Simulation summary

SrCaTi2O6 [Pmc21], (100) surface, ending in CaO over O and, on the other side, ending in O over Ti; DFT (r2SCAN); surface energy γ̄ (mean of top and bottom surfaces) 1.24 J m-2; filled surface-state level above Ev 1.16 eV; E_CBM − ESS (lowest unoccupied surface state) 0.22 eV; mean direction-averaged surface stress (tensile positive) 0.9 N/m
CuGaTe₂ (copper gallium telluride) [R3m], (10-11) slab, a half-occupied layer of Te termination above Cu and, on the other side, a half-occupied layer of Te termination above Ga; r²SCAN+rVV10; surface energy γ̄ (mean of top and bottom surfaces) 0.54 J m-2; mean direction-averaged surface stress (tensile positive) 1.0 N/m
MnRuO4 [I41md], (101) surface, ending in Mn over O and, on the other side, ending in O over RuO2; DFT (r2SCAN); surface energy γ̄ (mean of top and bottom surfaces) 1.76 J m-2; mean direction-averaged surface stress (tensile positive) -1.2 N/m
LaAuGa [Imm2], (101) surface, ending in half a plane of Au over La and, on the other side, ending in half a plane of Au over 2 Ga; DFT (r2SCAN); surface energy γ̄ (mean of top and bottom surfaces) 1.32 J m-2; mean direction-averaged surface stress (tensile positive) 0.1 N/m
Dy₂Au₂In [P4/mbm], (100) slab, In termination above Au and, on the other side, Au termination above Dy; DFT (r2SCAN); surface energy γ̄ (mean of top and bottom surfaces) 1.22 J m-2; mean direction-averaged surface stress (tensile positive) 1.6 N/m
Ti₃Ta₃Si₄ [Amm2], (011) slab, Ta termination above Si and Ta and, on the other side, Si termination above Ti, Ti, Si, Ta, Si and Ti; DFT (r2SCAN); surface energy γ̄ (mean of top and bottom surfaces) 2.72 J m-2; mean direction-averaged surface stress (tensile positive) 2.2 N/m
gamma′-tetrairon nitride [Pm-3m], (100) slab, 2 Fe termination above Fe₂N and, on the other side, Fe₂N termination above 2 Fe; DFT (r2SCAN); surface energy γ̄ (mean of top and bottom surfaces) 1.90 J m-2; mean direction-averaged surface stress (tensile positive) 1.0 N/m
filled skutterudite LaRu₄As₁₂ [Im-3], (100) slab, LaAs₄ termination above 4 As and, on the other side, 4 As termination above 4 Ru; DFT (r2SCAN); surface energy γ̄ (mean of top and bottom surfaces) 1.12 J m-2; mean direction-averaged surface stress (tensile positive) 0.1 N/m
CaIn [I4/mmm], (001) slab, 2 Ca termination above Ca and, on the other side, Ca termination above 4 In; DFT (r2SCAN); surface energy γ̄ (mean of top and bottom surfaces) 0.95 J m-2; mean direction-averaged surface stress (tensile positive) 0.4 N/m
LaYO3 [Ibca], (101) surface, ending in YO2 over O and, on the other side, ending in YO2 over La2O2; DFT (r2SCAN); surface energy γ̄ (mean of top and bottom surfaces) 1.06 J m-2; filled surface-state level above Ev 0.15 eV; E_CBM − ESS (lowest unoccupied surface state) 0.62 eV; mean direction-averaged surface stress (tensile positive) 0.4 N/m
Ce₃Tl₅ [Cmcm], (110) slab, Ce termination above 2 Tl and, on the other side, 2 Tl termination above 2 Ce; DFT (r2SCAN); surface energy γ̄ (mean of top and bottom surfaces) 0.89 J m-2; mean direction-averaged surface stress (tensile positive) 0.5 N/m
Sr2SnMoO6 [P21/c], (011) surface, ending in half a plane of Sn over O; DFT (r2SCAN); surface energy γ̄ (mean of top and bottom surfaces) 0.43 J m-2; mean direction-averaged surface stress (tensile positive) 0.6 N/m
Zr₄CN [Imma], (101) slab, 4 Zr termination above CN₂ and, on the other side, C termination above 4 Zr; DFT (r2SCAN); surface energy γ̄ (mean of top and bottom surfaces) 2.19 J m-2; mean direction-averaged surface stress (tensile positive) 0.4 N/m
C15 LuFe₂ [Fd-3m], (100) slab, Lu termination above 2 Fe and, on the other side, 2 Fe termination above Lu; DFT (r2SCAN); surface energy γ̄ (mean of top and bottom surfaces) 1.82 J m-2; mean direction-averaged surface stress (tensile positive) 1.0 N/m
CuAu-ordered InGaP2 [P-4m2], (100) surface, ending in InP over GaP and, on the other side, ending in GaP over InP; DFT (r2SCAN); surface energy γ̄ (mean of top and bottom surfaces) 0.77 J m-2; E_CBM − ESS (lowest unoccupied surface state) 0.23 eV; mean direction-averaged surface stress (tensile positive) 0.5 N/m
Y4Rh9Ge5 [R-3m], (10-14) surface, ending in Y over Ge and, on the other side, ending in Y over RhGe; DFT (r2SCAN); surface energy γ̄ (mean of top and bottom surfaces) 1.63 J m-2; mean direction-averaged surface stress (tensile positive) 1.7 N/m